## ordered Hf0.5Zr0.5O2 in P21, sulfur atom occupying an oxygen lattice site (SO), ordered alloy, substitution at a 2a site surrounded by 2 zirconium, 1 hafnium and 1 oxygen atoms, on average 2.21 Å away
r²SCAN with HSE06 band edges results
zero-phonon energy for electron capture at a centre of charge +2: 3.55 eV
relaxation energy E_rel (electron capture, initial charge +2): 2.60 eV
⟨ħω⟩ (e⁻ capture, initial q = +2): 42 meV
lower bound on the Huang–Rhys factor S for electron capture in charge state +2: 62.1
classical electron capture barrier for charge state +2: 0.09 eV
luminescence band width at 300 K for capture of an electron by the defect with charge +2: 0.95 eV

## hafnium(IV) oxide (HfO2) in Pca21, carbon interstitial defect (C_i)
r²SCAN with HSE06 band edges results
remark: a lower state may be missing; a charge may not be stable
E_ZPL (hole capture, initial charge +1): 3.08 eV
Franck–Condon shift for hole capture at charge +1: 1.49 eV
average phonon energy ⟨ħω⟩ for hole trapping at a defect of charge +1: 79 meV
lower-bound estimate of the Huang–Rhys parameter S for hole trapping in charge state +1: 18.9
classical barrier height Eb for nonradiative h⁺ capture at q = +1: 0.42 eV
emission FWHM at 300 K for hole capture in charge state +1: 0.84 eV

## wurtzite cadmium monosulfide, iron atom occupying a cadmium lattice site (FeCd)
r²SCAN+rVV10 with HSE06 band edges results
remark: this method missed its lab check on levels
E_ZPL (hole capture, initial charge 0): 1.17 eV
Franck–Condon shift for hole capture at charge 0: 0.27 eV
average phonon energy ⟨ħω⟩ for hole trapping at a defect of charge 0: 35 meV
lower-bound estimate of the Huang–Rhys parameter S for hole trapping in charge state 0: 7.6
classical barrier height Eb for nonradiative h⁺ capture at q = 0: 0.76 eV
emission FWHM at 300 K for hole capture in charge state 0: 0.30 eV

## GeSi3 in P-4m2, Er on Si's site, an ordered alloy, on the 2g site with 2 Si + 2 Ge neighbours at a mean 2.38 Å
HSE06 results
remark: a charge may not be stable; this method missed its lab check on levels
zero-phonon energy for electron capture at a centre of charge 0: 0.66 eV